Compound; Space group; System; Functional; Remark; Result
HgCd3S2SeTe; Amm2, orthorhombic; -; Stillinger-Weber (force field); -; "Hill-averaged shear modulus GH 27.51 GPa; VRH Young's modulus 70.54 GPa; max. Γ phonon freq. (computed cell) 357.6 1/cm; excess enthalpy over a mechanical mixture of Amm2 Cd4S2SeTe and Amm2 Hg4S2SeTe 10.77 meV atom⁻¹; Poisson's ratio νH in the Hill approximation 0.282; aggregate compressional wave velocity VP 3.871 km s⁻¹"
LaPd6Te2; Cm; -; r²SCAN+SOC; -; density of electronic states g(E) within roughly 0.4 eV on either side of the Fermi level 0.472 states/eV per atom
Ca4Sr8Ba; I4/m, tetragonal; (100) surface, 22.1 Å thick film; optB88-vdW; -; WF 2.57 eV
BaHSI; P63mc; -; DFT (r2SCAN); -; "theoretical largest energy gap near the Fermi level 4.261 eV; theoretical energy of the lowest unoccupied state relative to the highest occupied state 4.261 eV"
KClF2; R-3m, rhombohedral; (11-20) surface, 10.8 Å thick film; SCAN+rVV10; -; ionization energy 6.56 eV
Ga4Co5Ge; P4/mmm, tetragonal; -; DFT (PBEsol); -; mean atomic volume 11.6 A^3/atom
Zn3La2Mg3; R3m, rhombohedral; (11-20) surface, 10.0 Å thick film; DFT (r2SCAN); -; density of electronic states g(E) within roughly 0.2 eV on either side of the Fermi level 0.539 states/eV per atom
TiTa2SiC4; P3m1, trigonal; (11-20) surface, 4.9 Å thick film; HISS; -; electron affinity (EA) 3.88 eV
Ta2Ge; I4/mcm, tetragonal; (101) surface, 6.0 Å thick film; DFT (r2SCAN); -; E_surf 2.28 J m⁻²
Ti5V7; P-3m1; Ta substituting for Ti (next to 6 V), 1 in 15; hybrid DFT (HSE06); -; density of electronic states g(E) within roughly 0.4 eV on either side of the Fermi level 1.401 states/eV per atom
RhAsP; P21, monoclinic; -; DFT (PBEsol); -; compression modulus 168 GPa
Ti2Zr3Hf3N8; Cm, monoclinic; neutral Zr on the Ti site (site 2 of 2), simulation box of 48 atoms; DFT (PBEsol); -; density of electronic states g(E) within roughly 0.4 eV on either side of the Fermi level 0.349 states/eV per atom
Heusler NbCo2Al; Fm-3m; -; PBEsol+DMFT; -; "largest paramagnetic-state d-shell local moment at long times 0.570 μB; max. instantaneous d moment 1.709 μB"
Rh2MgSrGe2; P4mm, tetragonal; neutral vacancy on the Rh sublattice, 24-atom supercell, referenced to the pure elements; DFT (PBEsol); -; energy of formation 1.92 eV
PbBi3Fe3TiO12; P1; neutral O vacancy (site 12 of 12), 40-atom cell; DFT (PBEsol); not the ground state; "total spin moment per cell 28 μB; highest spin magnetic moment among all atomic sites 3.588 μB"
Sc4CNO2; I4/mmm, tetragonal; neutral vacancy on the C sublattice, simulation box of 40 atoms; DFT (r2SCAN); -; "average outward movement of the atoms coordinating the defect site 0.089 Å; greatest distance moved by any host atom 0.119 Å"
tribarium silicate; P-43m, cubic; Bi on the Si site, 1 of 4 replaced; r²SCAN+D4; -; "total spin moment per cell 1 μB; highest spin magnetic moment among all atomic sites 0.192 μB"
Cd2MgSTe2; P3m1, trigonal; (11-20) surface, 8.8 Å thick film; DFT (LDA); -; ionization energy 5.83 eV
InCuSTe; Cc, monoclinic; -; GW (G0W0 from r²SCAN); -; theoretical electronic band gap 0.75 eV
PtTi3C2; P63/mmc, hexagonal; -; BLYP; -; density of electronic states g(E) within roughly 0.4 eV on either side of the Fermi level 0.583 states/eV per atom
InRh3Mg2; Cmmm, orthorhombic; -; HSEsol; -; density of electronic states g(E) within roughly 0.2 eV on either side of the Fermi level 0.316 states/eV per atom
Pt4Zn3Ga; I4/mmm; (100) surface, 6.0 Å film; HISS; -; WF 4.68 eV
Ba2RuN2; I4/mmm; neutral Ba vacancy, 25-atom cell; optPBE-vdW; -; "theoretical largest energy gap near the Fermi level 0.390 eV; theoretical energy of the lowest unoccupied state relative to the highest occupied state 0.000 eV"
Mo2Se3Te; C2/m; sheet, 1 layer; HISS+SOC; doubtful; ionization energy 5.78 eV
GaInNi6; P4/mmm, tetragonal; neutral Ga on the In site, 32-atom supercell, referenced to the pure elements; DFT (r2SCAN); -; energy of formation -0.80 eV
ZrLaSi; P4/nmm, tetragonal; -; SCAN+rVV10; -; density of electronic states g(E) within roughly 0.4 eV on either side of the Fermi level 1.102 states/eV per atom
GaMn2V; Fm-3m, cubic; (110) surface, 6.1 Å thick film; DFT (r2SCAN); doubtful; magnetization M 1.24 μB/atom
Al4V5; I4/mmm, tetragonal; -; DFT (r2SCAN); -; "lattice parameter along the a axis 8.673 Å; c-axis length 3.374 Å; crystal density 4.745 g/cm^3; mean distance to the closest neighbouring atom 2.594 Å; shortest nearest-neighbor distance 2.562 Å"
SnPd2Sc2; P4/mbm, tetragonal; (100) surface, 11.2 Å thick film; DFT (r2SCAN); -; "mean distance to the closest neighbouring atom 2.749 Å; separation of the film's two opposite outermost atomic planes 9.505 Å; shortest nearest-neighbor distance 2.641 Å"
Cu6Ni6La; C2/m, monoclinic; neutral vacancy on the Ni sublattice (10-fold site), 26-atom supercell, referenced to the pure elements; DFT (LDA); doubtful: it includes the strain energy of another functional's geometry; energy of formation 1.66 eV
Ti3InS6; P-3m1; Cl substituting for S (site 1 of 3), 1 in 24; rVV10; -; ΔE_sub -0.31 eV
GaAlAuTi; Pmmm, orthorhombic; -; MS0; -; density of electronic states g(E) within roughly 0.4 eV on either side of the Fermi level 0.459 states/eV per atom